Crystal	Space group	System	Theory	Remark	Result	experiment
AgMgRhF6	P-31c, trigonal	300 K	r2SCAN	-	frequency below which phonons contribute 50% of κL in 100 nm grains 55 cm^-1; frequency below which phonons contribute 90% of κL in 100 nm grains 218 cm^-1	-
Cd3BeO4	Pmn21	-	r2SCAN	-	average phonon frequency of the Cd atoms 122 cm^-1; average phonon frequency of the Be atoms 601 cm^-1; average phonon frequency of the O atoms 427 cm^-1	-
YSi3N5	P2_12_12_1, orthorhombic	600 K	r2SCAN	-	median mean free path of heat carriers 10 nm; median group velocity of heat-carrying phonons 3.4 km/s; median phonon lifetime (heat-carrying modes) 3.4 ps	-
LaAuOS	Cmme, orthorhombic	-	r2SCAN	without LO-TO splitting	maximum zone-center phonon frequency (no LO-TO splitting) 448 cm^-1	-
MgHgTe2	P3m1, trigonal	-	r²SCAN+rVV10	-	maximum phonon frequency 272 cm^-1; frequency of the highest longitudinal optical (LO) mode at the Γ point 270 cm^-1; centroid of the phonon DOS 121 cm^-1; TD derived from the average phonon frequency 233 K; width of the widest forbidden frequency range between phonon bands 93 cm^-1; E_ZPE 22.5 meV atom⁻¹	-
HfRuIrGa	F-43m, cubic	-	r2SCAN	-	average on-site harmonic force constant for hafnium 258 N/m; average on-site harmonic force constant for ruthenium 212 N/m; average on-site harmonic force constant for iridium 221 N/m; average on-site harmonic force constant for gallium 125 N/m	-
Cu2InBSe4	I-4, tetragonal	electrons in the conduction band	HSE06 + spin-orbit coupling	-	peak relaxation-time-normalized power factor at 300 K 1.9 ×10¹⁰ W/(m K² s); peak relaxation-time-normalized power factor at 600 K 7.4 ×10¹⁰ W/(m K² s); peak relaxation-time-normalized power factor at 900 K 15 ×10¹⁰ W/(m K² s)	-
DyCuW2O8	P-1	electrons	HSE06	-	thermopower S with 1e+18 carriers/cm³ at 900 K -739 μV/K; thermopower S with 1e+19 carriers/cm³ at 900 K -541 μV/K; thermopower S with 1e+20 carriers/cm³ at 900 K -344 μV/K; thermopower S with 1e+21 carriers/cm³ at 900 K -155 μV/K	-
PtS4F	P-1, triclinic	hole-type charge carriers	HSE06 + spin-orbit coupling	-	thermopower S with 1e+18 carriers/cm³ at 600 K 677 μV/K; thermopower S with 1e+19 carriers/cm³ at 600 K 480 μV/K; thermopower S with 1e+20 carriers/cm³ at 600 K 289 μV/K; thermopower S with 1e+21 carriers/cm³ at 600 K 127 μV/K	-
Y2Ir2Cu	Immm	-	PBEsol + spin-orbit coupling	-	ρa(300 K) 46 uOhm cm; 300 K resistivity in the b direction 48 uOhm cm; ρc(300 K) 44 uOhm cm	-
Sr2ZnHfS5	Cmc2_1, orthorhombic	electrons in the conduction band	HSE06 + spin-orbit coupling	-	thermopower S with 1e+18 carriers/cm³ at 900 K -606 μV/K; thermopower S with 1e+19 carriers/cm³ at 900 K -408 μV/K; thermopower S with 1e+20 carriers/cm³ at 900 K -213 μV/K; thermopower S with 1e+21 carriers/cm³ at 900 K -51 μV/K	-
FeTiSbO6	P4_2nm, tetragonal	600 K	r²SCAN+U	-	phonon thermal conductivity 6.7 W/(m K); isotopically pure lattice thermal conductivity 6.7 W/(m K); lattice contribution to the thermal conductivity with 100 nm grains 5.1 W/(m K); phononic thermal diffusivity 1.9 mm²/s; ρc_v 3.49 MJ/(m³ K); heat-capacity-weighted anharmonic phonon linewidth as a percentage of frequency 3.9	-
infinite-layer SrFeO2	P4/mmm, tetragonal	-	r²SCAN+U and HSE06	-	clamped-ion dielectric permittivity ε(∞) 4.76; lattice contribution to the static dielectric constant 9.77; optical index n 2.18; n_max − n_min 0.250; sub-bandgap reflectance 0.138; clamped-ion polarisability 7.37 Å³ per formula unit	-
TaP	I4_1md, tetragonal	-	HSE06 + spin-orbit coupling	-	undoped Seebeck coefficient at 300 K in the density-of-states scattering model 45 μV/K; undoped Seebeck coefficient at 600 K in the density-of-states scattering model 45 μV/K; undoped Seebeck coefficient at 900 K in the density-of-states scattering model 36 μV/K	-
Ba2In2O5	C2/c, monoclinic	-	r2SCAN	has imaginary modes	maximum phonon frequency 666 cm^-1; frequency of the highest longitudinal optical (LO) mode at the Γ point 666 cm^-1	-
Cu2O3	R-3c, rhombohedral	-	r2SCAN	-	average on-site harmonic force constant for copper 286 N/m; average on-site harmonic force constant for oxygen 194 N/m	-
Mg2BN2Br	C2/c, monoclinic	electrons in the conduction band	HSE06 + spin-orbit coupling	-	peak relaxation-time-normalized power factor at 300 K 2.4 ×10¹⁰ W/(m K² s); peak relaxation-time-normalized power factor at 600 K 6.8 ×10¹⁰ W/(m K² s); peak relaxation-time-normalized power factor at 900 K 12 ×10¹⁰ W/(m K² s)	-
MnGaAlO4	Cmcm, orthorhombic	-	r²SCAN+U	-	mass-specific isochoric heat capacity at 298 K 0.588 J/g·K	-
Zr6N5	C2/m, monoclinic	-	r2SCAN	-	nearest-neighbour bond length d(Zr–N) 2.22 angstrom	-
Ca3UO6	R-3, rhombohedral	electrons in the conduction band	r²SCAN + spin-orbit coupling	The electrons are so heavy that they may hop rather than move in bands, which the calculation assumes	thermopower S with 1e+18 carriers/cm³ at 900 K -814 μV/K; thermopower S with 1e+19 carriers/cm³ at 900 K -616 μV/K; thermopower S with 1e+20 carriers/cm³ at 900 K -417 μV/K; thermopower S with 1e+21 carriers/cm³ at 900 K -212 μV/K	-
CuAu-ordered GaAlAs2	-	electrons in the conduction band	PBEsol on HSE06 bands + spin-orbit coupling	-	drift mobility along the a axis at 300 K 1600 cm² V⁻¹ s⁻¹; c-axis drift mobility (300 K) 1700 cm² V⁻¹ s⁻¹	-
half-Heusler ZrCoBi	-	-	r²SCAN + spin-orbit coupling	The undoped crystal's own electrons and holes change the coefficient by 10 μV/K or more up to 10¹⁹ per cm³ at 900 K, and the second set's often at heavier doping and lower temperature too. Those values hang on the gap, and on giving electrons and holes the same relaxation time. HSE06 gives these bands a gap of 1.24 eV	intrinsic σ/τ at 600 K 0.00055 ×10¹⁸ per Ω m s; intrinsic σ/τ at 900 K 0.037 ×10¹⁸ per Ω m s	-
CdSe	R3m	-	r²SCAN+rVV10 and r²SCAN	-	frequency ω of the strongest infrared-active mode 169 cm^-1; maximum IR mode intensity 202 km/mol; total infrared absorption intensity 310 km/mol; max. polar LO freq. 206 cm^-1	CdSe (hexagonal, P63mc): zone-centre LO phonon 218 cm⁻¹ (infrared lattice spectra)
Ca3AlAs3	Pnma	-	HSE06 + spin-orbit coupling	-	thermopower S (undoped, T = 600 K) -507 μV/K; thermopower S (undoped, T = 900 K) -447 μV/K	-